Simulation summary

Ir(cycloocta-1,5-diene)(C5H5)_ads → Ir(cyclo[CCHCHCHCH])(cycloocta-1,5-diene)_ads + H_ads on the (211) facet of iridium, cod: 1,5-cyclooctadiene by harmonic transition-state theory on rev-vdW-DF2 (remark: this method missed its lab check on barriers; an adsorbate's ring lies on the surface, and has nearly left its metal; the barrier may be far too high, as the path may not begin at the reactant's lowest pose; DFT didn't follow the whole path) => log10 of the forward rate constant in s⁻¹ (200 °C) 1.7, log10 of the forward rate constant in s⁻¹ (300 °C) 3.6, log10 of the forward rate constant in s⁻¹ (400 °C) 4.9, log10 of the backward rate constant in s⁻¹ (300 °C, per site at unit coverages) -11.0